Formula & Case & Method & Remark & Result \\
\hline
In-Ga-Zn oxide (amorphous, 3:1:1 metal atomic ratio) & O atom (of those within 4 Å) whose 1s level changes most at an O vacancy (charge 0) & r2SCAN with half a core hole & such values missed their lab check; a learned potential made the glass; some sites may ionize in a larger cell; some sites aren't minima in HSE06; some sites include a lasting rearrangement of the glass & 31-site average of the O K-shell photoabsorption threshold Eth (0.25 Mb crossing, 1 eV smearing, calibrated to the experimental ZnO peak position) 531.32 eV; lower end of the range of oxygen K-edge onsets across 31 sites (defined at 0.25 Mb, 1 eV spectral broadening, energy axis calibrated with the measured ZnO peak) 529.60 eV; maximum O K-edge absorption onset over 31 sites (cross-section threshold 0.25 Mb, 1 eV broadening, calibrated to the measured ZnO peak) 532.36 eV; 1σ spread in the O K-edge onset energy across 31 sites 0.67 eV; average O K-edge NEXAFS onset energy (3 sites each bonded to 2 In and 1 Ga, 0.25 Mb cross-section criterion, 1 eV broadening, aligned using the experimental ZnO peak) 531.33 eV; onset energy E_onset of the O K absorption edge at 0.25 Mb (average of the 3 sites with a first coordination shell of 2 In, 1 Ga and 1 Zn, 1 eV broadening, calibrated against the measured ZnO peak) 531.56 eV \\
a-InGaZnO₄ obtained at a quenching rate of 270 K ps⁻¹ & O atom (neighbours Ga at 1.93 Å (which has 5 O), Zn at 2.03 Å (5 O), In at 2.12 Å (6 O), In at 2.28 Å (6 O)), lower-energy rearrangement of defect-free quenched sample 5, with a broadening of 1 eV, photon energies calibrated to the peak measured for ZnO & r2SCAN with half a core hole & such values missed their lab check; a learned potential made the glass & rising-edge energy at 0.25 Mb in the O K-edge absorption spectrum 532.17 eV; intensity-weighted mean energy of the O K-edge absorption (528–548 eV) 538.83 eV; X-ray absorption peak energy Ep (O K edge, 1st of 2 peaks) 534.5 eV; position of the 2nd of 2 oxygen K-edge absorption peaks 539.8 eV \\
amorphous In-Ga-Zn oxide (In:Ga:Zn = 3:2:1) & O atom (neighbours Ga at 1.87 Å (which has 4 O), In at 2.08 Å (5 O), Zn at 2.08 Å (5 O), In at 2.20 Å (6 O)), defect-free, quenched sample 8, 1 eV broadening, energy scale calibrated to ZnO's measured peak & LAK with a full core hole on r2SCAN geometries & such values missed their lab check; a learned potential made the glass & rising-edge energy at 0.25 Mb in the O K-edge absorption spectrum 532.59 eV; intensity-weighted mean energy of the O K-edge absorption (528–548 eV) 538.58 eV; X-ray absorption peak energy Ep (O K edge, 1st of 2 peaks) 535.9 eV; position of the 2nd of 2 oxygen K-edge absorption peaks 543.2 eV \\
In-Ga-Zn oxide (amorphous, 2:3:1 metal atomic ratio) & O atom (neighbours Ga at 1.87 Å (which has 6 O), In at 2.08 Å (6 O), In at 2.12 Å (5 O); 3.84 Å from the defect) at an O vacancy (charge +2; the missing O was bonded to 2 In and 2 Zn; nearest metals In at 1.8 Å, Zn at 2.0 Å, Zn at 2.3 Å, In at 3.0 Å and Ga at 3.3 Å), 1 eV broadening, energies calibrated against the measured ZnO peak & LAK with a full core hole on r2SCAN geometries & such values missed their lab check; a learned potential made the glass & rising-edge energy at 0.25 Mb in the O K-edge absorption spectrum 531.67 eV; intensity-weighted mean energy of the O K-edge absorption (528–548 eV) 538.69 eV; X-ray absorption peak energy Ep (O K edge, 1st of 3 peaks) 533.1 eV; position of the 2nd of 3 oxygen K-edge absorption peaks 539.4 eV; energy of the 3rd of 3 peaks in the O K-edge XAS spectrum 546.2 eV \\
amorphous In-Ga-O with In:Ga = 1:2 & O atom (neighbours In at 2.08 Å (which has 5 O), In at 2.09 Å (5 O), In at 2.15 Å (5 O)), pristine, quenched model 3, 1 eV broadening, energies calibrated against the measured ZnO peak & r2SCAN with a full core hole & such values missed their lab check; a learned potential made the glass & rising-edge energy at 0.25 Mb in the O K-edge absorption spectrum 531.20 eV; intensity-weighted mean energy of the O K-edge absorption (528–548 eV) 538.30 eV; X-ray absorption peak energy Ep (O K edge, 1st of 4 peaks) 532.5 eV; position of the 2nd of 4 oxygen K-edge absorption peaks 535.7 eV; energy of the 3rd of 4 peaks in the O K-edge XAS spectrum 538.4 eV; O K-edge NEXAFS peak position (4th of 4) 544.2 eV \\
amorphous Ga-Zn oxide (Ga:Zn = 2:1) & O atom (neighbours Ga at 1.79 Å (which has 4 O), Zn at 1.89 Å (4 O), Zn at 1.98 Å (4 O)), defect-free, quenched sample 7, 1 eV broadening, energy scale calibrated to ZnO's measured peak & r2SCAN with a full core hole & such values missed their lab check; a learned potential made the glass & rising-edge energy at 0.25 Mb in the O K-edge absorption spectrum 532.30 eV; intensity-weighted mean energy of the O K-edge absorption (528–548 eV) 538.74 eV; X-ray absorption peak energy Ep (O K edge, 1st of 2 peaks) 534.0 eV; position of the 2nd of 2 oxygen K-edge absorption peaks 536.1 eV \\
amorphous Ga-Zn-O with Ga:Zn = 5:1 & O atom (neighbours Ga at 1.88 Å (which has 4 O), Ga at 1.89 Å (4 O), Ga at 1.91 Å (4 O)), pristine, quenched model 5, 1 eV broadening, energies calibrated against the measured ZnO peak & r2SCAN with half a core hole & such values missed their lab check; a learned potential made the glass & rising-edge energy at 0.25 Mb in the O K-edge absorption spectrum 533.37 eV; intensity-weighted mean energy of the O K-edge absorption (528–548 eV) 539.08 eV; X-ray absorption peak energy Ep (O K edge, 1st of 3 peaks) 535.5 eV; position of the 2nd of 3 oxygen K-edge absorption peaks 538.2 eV; energy of the 3rd of 3 peaks in the O K-edge XAS spectrum 545.1 eV \\
amorphous In-Zn-O with In:Zn = 1:5 & O atom (neighbours Zn at 1.92 Å (which has 5 O), Zn at 1.93 Å (4 O), Zn at 1.95 Å (4 O), Zn at 2.06 Å (5 O)), pristine, quenched model 1, 1 eV broadening, energies calibrated against the measured ZnO peak & r2SCAN with half a core hole & such values missed their lab check; a learned potential made the glass & rising-edge energy at 0.25 Mb in the O K-edge absorption spectrum 532.35 eV; intensity-weighted mean energy of the O K-edge absorption (528–548 eV) 539.10 eV; X-ray absorption peak energy Ep (O K edge, 1st of 3 peaks) 536.4 eV; position of the 2nd of 3 oxygen K-edge absorption peaks 538.5 eV; energy of the 3rd of 3 peaks in the O K-edge XAS spectrum 542.9 eV \\
amorphous Ga-Zn oxide (Ga:Zn = 1:2) & O atom (neighbours Zn at 1.91 Å (which has 4 O), Zn at 1.91 Å (4 O), Zn at 1.95 Å (4 O)), defect-free, quenched sample 4, 1 eV broadening, energy scale calibrated to ZnO's measured peak & r2SCAN with half a core hole & such values missed their lab check; a learned potential made the glass & rising-edge energy at 0.25 Mb in the O K-edge absorption spectrum 531.60 eV; intensity-weighted mean energy of the O K-edge absorption (528–548 eV) 538.59 eV; X-ray absorption peak energy Ep (O K edge, 1st of 3 peaks) 536.4 eV; position of the 2nd of 3 oxygen K-edge absorption peaks 540.3 eV; energy of the 3rd of 3 peaks in the O K-edge XAS spectrum 544.3 eV \\
amorphous Ga-Zn oxide (Ga:Zn = 1:5) & O atom (neighbours Ga at 1.83 Å (which has 4 O), Zn at 1.91 Å (4 O), Zn at 1.94 Å (4 O)), defect-free, quenched sample 5, 1 eV broadening, energy scale calibrated to ZnO's measured peak & r2SCAN with half a core hole & such values missed their lab check; a learned potential made the glass & rising-edge energy at 0.25 Mb in the O K-edge absorption spectrum 531.75 eV; intensity-weighted mean energy of the O K-edge absorption (528–548 eV) 539.09 eV; X-ray absorption peak energy Ep (O K edge, 1st of 3 peaks) 533.8 eV; position of the 2nd of 3 oxygen K-edge absorption peaks 537.8 eV; energy of the 3rd of 3 peaks in the O K-edge XAS spectrum 542.8 eV \\
amorphous In-Zn-O with In:Zn = 5:1 & O atom (neighbours In at 2.01 Å (which has 5 O), In at 2.08 Å (5 O), In at 2.09 Å (6 O)), pristine, quenched model 1, 1 eV broadening, energies calibrated against the measured ZnO peak & r2SCAN with a full core hole & such values missed their lab check; a learned potential made the glass & rising-edge energy at 0.25 Mb in the O K-edge absorption spectrum 531.47 eV; intensity-weighted mean energy of the O K-edge absorption (528–548 eV) 538.30 eV; X-ray absorption peak energy Ep (O K edge, 1st of 4 peaks) 533.2 eV; position of the 2nd of 4 oxygen K-edge absorption peaks 536.9 eV; energy of the 3rd of 4 peaks in the O K-edge XAS spectrum 543.3 eV; O K-edge NEXAFS peak position (4th of 4) 545.8 eV \\
amorphous In-Ga oxide (In:Ga = 2:1) & O atom (neighbours Ga at 1.89 Å (which has 4 O), In at 2.11 Å (5 O), In at 2.21 Å (6 O), In at 2.41 Å (6 O)), defect-free, quenched sample 3, 1 eV broadening, energy scale calibrated to ZnO's measured peak & r2SCAN with a full core hole & such values missed their lab check; a learned potential made the glass & rising-edge energy at 0.25 Mb in the O K-edge absorption spectrum 531.41 eV; intensity-weighted mean energy of the O K-edge absorption (528–548 eV) 538.64 eV; X-ray absorption peak energy Ep (O K edge, 1st of 3 peaks) 533.5 eV; position of the 2nd of 3 oxygen K-edge absorption peaks 535.9 eV; energy of the 3rd of 3 peaks in the O K-edge XAS spectrum 539.1 eV \\